Calculated properties

Formula & Space group & Case & Method & Result \\
\hline
KF$_{3}$ & I4/mcm, tetragonal & - & HSE06 & magnetic moment 0.00 μ_B/atom \\
BaCo$_{2}$N$_{2}$ & I4/mcm, tetragonal & double counting: fixed, bands: pbesol, kelvin: 600 & PBEsol+DMFT at 600 K with a fixed double counting, paramagnetic & paramagnetic DMFT band gap 0.0 eV; maximum single-axis long-lived local moment of the paramagnetic phase from DMFT 0.12 μ_B; max. local √⟨m_z²⟩ (DMFT) 1.52 μ_B \\
CuCr4VS8 & R3m & - & r2SCAN & calculated E$_{gap}$ 0.00 eV \\
Ta3V6MnSi2 & P3m1 & - & r2SCAN & cell volume per atom 14.3 Å³/atom \\